Simulation summary

Compound & Space group & System & Method & V/N [Å³ per atom] \\
\hline
ordered Sn$_{0.25}$Ge$_{0.5}$Si$_{0.25}$ & #8 & -3% uniaxial strain along [100] & PBE & 25.3 \\